Computed values

According to DFT-r2SCAN, Ag5F8La [I-4m2] (remark: has imaginary modes) has a largest ωLO among the polar modes of 378 1/cm.
At the r²SCAN+U+rVV10 and HSE06 level, CrOBr [Pmmn] shows a largest ωLO among the polar modes of 679 1/cm.
At the DFT-r2SCAN level, ordered BeSe0.5S0.5 [I-42d] shows a largest ωLO among the polar modes of 627 1/cm.
According to r²SCAN+U and HSE06, Cl4MnNa2 [Pbam] has a largest ωLO among the polar modes of 285 1/cm.
According to r²SCAN+rVV10 and PBEsol+U, MnPSe3 [R-3] has a largest ωLO among the polar modes of 451 1/cm.
According to DFT-r2SCAN, alpha-Al2Ca3N4 has a largest ωLO among the polar modes of 911 1/cm.
According to DFT-r2SCAN, CuGaO3SSr2 [P4/nmm] has a largest ωLO among the polar modes of 687 1/cm.
At the DFT-r2SCAN level, high-pressure clinoenstatite (MgO3Si) [C2/c] shows a largest ωLO among the polar modes of 1139 1/cm.
According to DFT-r2SCAN, sodalite-type Al3ClLi4O12Si3 has a largest ωLO among the polar modes of 1051 1/cm.
According to DFT-r2SCAN, CuGeIrS4 [Imma] has a largest ωLO among the polar modes of 401 1/cm.
According to DFT-r2SCAN, BiO6SbSr2 [C2/m] has a largest ωLO among the polar modes of 672 1/cm.
At the DFT-r2SCAN level, Er2O14S2Te2Zn [P-1] shows a largest ωLO among the polar modes of 1229 1/cm.
At the r²SCAN+U and HSE06 level, ZnNiF5 [C2/c] shows a largest ωLO among the polar modes of 720 1/cm.
At the DFT-r2SCAN level, Na3AgO2 [Ibam] shows a largest ωLO among the polar modes of 548 1/cm.
At the r²SCAN and HSE06 level, Cu2GdO4 [C2/c] shows a largest ωLO among the polar modes of 676 1/cm.
At the DFT-r2SCAN level, Ru3Sb2Ti2 [R3m] shows a largest ωLO among the polar modes of 308 1/cm.
According to DFT-r2SCAN, Al2BaO7Sb2 [R32] has a largest ωLO among the polar modes of 1019 1/cm.
At the DFT-r2SCAN level, Al10B12Ba8O41 [P-1] shows a largest ωLO among the polar modes of 1421 1/cm.
At the DFT-r2SCAN level, AgCaP [Pnma] shows a largest ωLO among the polar modes of 295 1/cm.
According to r²SCAN+U and HSE06, O24P6V3W [P1] has a largest ωLO among the polar modes of 1268 1/cm.
According to r²SCAN and HSE06, Ba2CuIrO6 [I4/m] has a largest ωLO among the polar modes of 709 1/cm.
At the DFT-r2SCAN level, F6K2Zr [C2/c] shows a largest ωLO among the polar modes of 565 1/cm.
According to r²SCAN+U and HSE06, Sr4MnTiO8 [Cmmm] has a largest ωLO among the polar modes of 750 1/cm.
According to DFT-r2SCAN, N2OSrW [Pca2_1] has a largest ωLO among the polar modes of 1032 1/cm.
At the r²SCAN and r²SCAN+rVV10 level, K2P2S6 [Immm] shows a largest ωLO among the polar modes of 698 1/cm.
According to DFT-r2SCAN, Zn3BeS4 [I-42m] has a largest ωLO among the polar modes of 551 1/cm.
According to r²SCAN and HSE06, Ag2Cr2GeS6 [C2/m] has a largest ωLO among the polar modes of 413 1/cm.
At the DFT-r2SCAN level, LaS6Sc3 [P2_1/m] shows a largest ωLO among the polar modes of 392 1/cm.
According to r²SCAN+U and HSE06, HoMoO6Sr2 [P2_1/c] has a largest ωLO among the polar modes of 731 1/cm.
At the r²SCAN+U and HSE06 level, CoLa3O6 [Cmc2_1] shows a largest ωLO among the polar modes of 667 1/cm.
At the r²SCAN and r²SCAN+rVV10 level, ordered Hg0.125Cd0.875Te [F-43m] shows a largest ωLO among the polar modes of 164 1/cm.
According to DFT-r2SCAN, scheelite-type AgO4Tc has a largest ωLO among the polar modes of 918 1/cm.